molybdenum titanium nitride (Mo5TiN6) in P-3m1; DFT-LDA; density of states within about 0.4 eV of the Fermi level: 0.643 states/eV per atom
hafnium vanadium hydride (HfV2H4) in I4_1/a; DFT (PBE); density of states within about 0.4 eV of the Fermi level: 0.488 states/eV per atom
cobalt hafnium zirconium silicide (Co6HfZr2Si6) in C2/m, (100) in-plane biaxial strain of +3%; r2SCAN meta-GGA; density of states within about 0.4 eV of the Fermi level: 0.608 states/eV per atom; energy relative to the unstrained cell: 25.91 meV/atom; mean in-plane stress, positive in tension: 9.468 GPa
Ba2LaCu3O7 in Pmmm; r2SCAN meta-GGA (remark: doubtful); density of states within about 0.4 eV of the Fermi level: 0.281 states/eV per atom
europium strontium oxide (EuSrO2) in P4/mmm; DFT (PBE); density of states within about 0.4 eV of the Fermi level: 0.497 states/eV per atom; spin polarisation near the Fermi level: 82.53 %; largest spin moment on one atom: 6.610 μB; energy relative to the P2/m order: 3.455 meV/atom
ruthenium cobalt platinum silicide (RuCo2Pt2Si10) in I4mm, at a pressure of 12 GPa; DFT (PBE); density of states within about 0.4 eV of the Fermi level: 0.273 states/eV per atom
Mg2VO4 in Fd-3m, spins ferromagnetic; PBEsol+U (remark: doubtful: the average over energy may be far from the value at the Fermi level itself, and can even change the other way); density of states within about 0.4 eV of the Fermi level: 0.341 states/eV per atom
Pt3Sn7 in Im-3m; r2SCAN meta-GGA; density of states within about 0.4 eV of the Fermi level: 0.394 states/eV per atom
W3ReS8 in P-6m2, at 1.5 GPa; rev-vdW-DF2; density of states within about 0.4 eV of the Fermi level: 0.244 states/eV per atom
SiC in P3m1; DFT (PBE); density of states within about 0.4 eV of the Fermi level: 0.085 states/eV per atom
C2Hf5N4Ti in P-3m1; PW91; density of states within about 0.4 eV of the Fermi level: 0.269 states/eV per atom
Ge2O8SiW in Immm; DFT-LDA; density of states within about 0.4 eV of the Fermi level: 0.237 states/eV per atom
scandium iron carbide (Sc2Fe17C3) in R-3m; WC; density of states within about 0.4 eV of the Fermi level: 1.085 states/eV per atom; spin polarisation near the Fermi level: -4.38 %; largest spin moment on one atom: 2.288 μB
titanium tantalum niobium nitride (Ti3Ta2Nb2N7) in R3m, at a pressure of 3 GPa; rSCAN; density of states within about 0.4 eV of the Fermi level: 0.406 states/eV per atom
NbSSe in P-6m2, (0001) in-plane biaxial strain of -1.5%; GFN1-xTB (tight binding); density of states within about 0.4 eV of the Fermi level: 1.047 states/eV per atom; energy relative to the unstrained cell: 2.392 meV/atom; mean in-plane stress, positive in tension: -1.770 GPa
yttrium iron aluminum silicide (YFe3AlSi) in P6_3/mmc, using the YRu3AlSi cell parameters; DFT (PBE); density of states within about 0.4 eV of the Fermi level: 1.031 states/eV per atom; spin polarisation near the Fermi level: -47.34 %; largest spin moment on one atom: 1.840 μB